Simulation summary

Compound & Symmetry & System & Functional & Computed band gap [eV] & experiment \\
\hline
PtNi$_5$ & #123 & (101) surface, 12.5-Å-thick slab & HSE06 hybrid DFT & 0.00 & - \\
SZO & #26 & - & DFT-LDA & 3.26 & - \\
Hf$_2$IrSi$_2$ & #71 & (100) surface, 3.8-Å-thick slab & HSE12+SOC & 0.00 & - \\
Nb & Cccm & - & HSE12s+SOC & 0.00 & Nb (Im-3m): band gap 0 eV (a metal, no gap) \\